First-principles data

scission of surface-bound CCHCHC(C)CCHO into surface-bound CCHCHC(C)C and HCO on Ru(0001) by harmonic transition-state theory on optB88-vdW//rev-vdW-DF2 (remark: the same calculation in rev-vdW-DF2 missed its lab check on barriers) → log10 of the forward rate constant in s⁻¹ (200 °C) 4.4, log10 of the forward rate constant in s⁻¹ (300 °C) 5.9, log10 of the forward rate constant in s⁻¹ (400 °C) 6.9, log10 of the backward rate constant in s⁻¹ (300 °C, per site at unit coverages) 7.3
CH₃O* → HCHO* + H* on the Si-terminated tetragonal MoSi₂(112) surface by harmonic transition-state theory on optB88-vdW//rev-vdW-DF2 (remark: the same calculation in rev-vdW-DF2 missed its lab check on barriers) → log10 of the forward rate constant in s⁻¹ (200 °C) -4.7, log10 of the forward rate constant in s⁻¹ (300 °C) -1.7, log10 of the forward rate constant in s⁻¹ (400 °C) 0.4, log10 of the backward rate constant in s⁻¹ (300 °C, per site at unit coverages) 1.5
HCHO* → HCO* + H* on Ir(211) by harmonic transition-state theory on optB88-vdW//rev-vdW-DF2 (remark: the same calculation in rev-vdW-DF2 missed its lab check on barriers) → log10 of the forward rate constant in s⁻¹ (200 °C) 11.6, log10 of the forward rate constant in s⁻¹ (300 °C) 11.8, log10 of the forward rate constant in s⁻¹ (400 °C) 12.0, log10 of the backward rate constant in s⁻¹ (300 °C, per site at unit coverages) 5.3, log10 of the reaction probability per collision from the gas (300 °C) 0.0
cyclo[C(CH₃)CH₂CH₂CH₂CH₂CH]* + * → cyclo[C(CH₃)CH₂CH₂CH₂CHCH]* + H* over Mo(110) by harmonic transition-state theory on optB88-vdW//rev-vdW-DF2 (remark: the same calculation in rev-vdW-DF2 missed its lab check on barriers) → log10 of the forward rate constant in s⁻¹ (200 °C) 12.3, log10 of the forward rate constant in s⁻¹ (300 °C) 12.5, log10 of the forward rate constant in s⁻¹ (400 °C) 12.6, log10 of the backward rate constant in s⁻¹ (300 °C, per site at unit coverages) 6.9, log10 of the reaction probability per collision from the gas (300 °C) 0.0
reaction Ta(N(CH3)2)2N* + H* → Ta(N(CH3)2)N* + HN(CH3)2* on N-terminated ε-TaN(10-11) by harmonic transition-state theory on r2SCAN+rVV10//rev-vdW-DF2 (remark: the same calculation in rev-vdW-DF2 missed its lab check on barriers; the saddle is only one stage's, and another may be higher; DFT didn't follow the whole path) → log10 of the forward rate constant in s⁻¹ (200 °C, per site at unit coverages) -12.9, log10 of the forward rate constant in s⁻¹ (300 °C, per site at unit coverages) -8.3, log10 of the forward rate constant in s⁻¹ (400 °C, per site at unit coverages) -5.0, log10 of the backward rate constant in s⁻¹ (300 °C, per site at unit coverages) 3.8
reaction Co(iPr-amd)2* + H* → Co(iPr-amd)* + HiPr-amd* on Co/Si-terminated CoSi(100), HiPr-amd: N,N'-diisopropylacetamidine, iPr-amd: N,N'-diisopropylacetamidinate by harmonic transition-state theory on RPBE//rev-vdW-DF2 (remark: close to its periodic image, so may depend on the cell's size; the barrier may be far too high, as the path may not begin at the reactant's lowest pose) → log10 of the forward rate constant in s⁻¹ (200 °C, per site at unit coverages) 2.0, log10 of the forward rate constant in s⁻¹ (300 °C, per site at unit coverages) 4.0, log10 of the forward rate constant in s⁻¹ (400 °C, per site at unit coverages) 5.3, log10 of the backward rate constant in s⁻¹ (300 °C, per site at unit coverages) -3.4
SiCl₃CH₃* dissociation to SiCl₂CH₃* + Cl* on Si-terminated RhSi(011), a MnP-type structure indexed with b < a < c by harmonic transition-state theory on rev-vdW-DF2 (remark: this method missed its lab check on barriers) → log10 of the forward rate constant in s⁻¹ (200 °C) 1.3, log10 of the forward rate constant in s⁻¹ (300 °C) 3.3, log10 of the forward rate constant in s⁻¹ (400 °C) 4.6, log10 of the backward rate constant in s⁻¹ (300 °C, per site at unit coverages) -6.2, log10 of the reaction probability per collision from the gas (300 °C) -9.0
the reaction C2H5* → C2H4* + H* on Si-terminated NiSi2(111) by harmonic transition-state theory on RPBE//rev-vdW-DF2 → log10 of the forward rate constant in s⁻¹ (200 °C) -4.2, log10 of the forward rate constant in s⁻¹ (300 °C) -1.2, log10 of the forward rate constant in s⁻¹ (400 °C) 1.0, log10 of the backward rate constant in s⁻¹ (300 °C, per site at unit coverages) 4.3